Calculated properties

Within rev-vdW-DF2, H interstitial within a freestanding 1T-ZrS$_2$ monolayer (remark: depends on the cell's size; the same atoms are lower as another defect; one charge is never the lowest in HSE06 (negative U); such values missed their lab check) is found to have an E(0/-) - E$_{VBM}$ of 0.48 eV, an E$_{CBM}$ - E(0/-) of 0.65 eV and a Fermi-level position of the 0/-1 charge-state transition, with the vacuum level as zero of -6.11 eV.

Within LAK on r²SCAN geometries, an O atom (bonded to 2 Ga and 1 Zn; 2.85 Å from the defect) at an O vacancy holding one H (charge +1; as H on metal; the missing O was bonded to 3 Ga; nearest metals Ga at 1.7 Å, Ga at 1.8 Å, Ga at 2.2 Å, Ga at 3.5 Å and Ga at 3.5 Å) in amorphous Ga-Zn-O with Ga:Zn = 5:1 (remark: such values missed their lab check; a learned potential made the glass) is found to have a ¹⁷O quadrupole coupling constant (C_Q) of 4.60 MHz.

The Li$_\text{Zn}$–V$_\text{O}$ complex in InGaZnO$_4$ (P2/m, monoclinic) (Ga and Zn ordered in rows, charge 0, spin 1/2, on the O site with 3 In and 1 Zn at a mean 2.12 Å, about Cs symmetry, nucleus: Zn with 4 O at 1.97 to 2.03 Å, 4.85 Å from the atom with the most spin) was studied in DD-PBE0 on HSE06 geometries (remark: this charge is never the stable one), where its C$_Q$(⁶⁷Zn) equals 6.24 MHz and its ∫(ρ↑ − ρ↓) dV over the atom's Voronoi cell equals 0.005 electrons.

The reaction HfCl4 → HfCl2* + Cl* + Cl* (in which further bonds part too) on Ta(110) (clean surface) (10 Pa gas pressure, 1.23 nm² cell) was studied in transition-state theory on optB88-vdW//r²SCAN+rVV10 (remark: r2SCAN+rVV10 missed its lab check on sticking probabilities; a higher saddle may lie on the way; other bonds change too), where its base-10 logarithm of the per-site net rate in s⁻¹ at 150 °C, assuming no competing reactions equals 2.5, its base-10 logarithm of the per-site net rate in s⁻¹ at 250 °C, assuming no competing reactions equals 2.1, its base-10 logarithm of the per-site net rate in s⁻¹ at 350 °C, assuming no competing reactions equals 1.9 and its base-10 logarithm of the per-site net rate in s⁻¹ at 450 °C, assuming no competing reactions equals 1.7.